Computed values

We ran HISS on Pt2AlIn2 (space group Cm, #8) (remark: doubtful: it includes the strain energy of another functional's geometry) and found that its energy of mixing from Pt2In3 and Pt2Al3 in the P-3m1 structure is 85.16 meV/atom.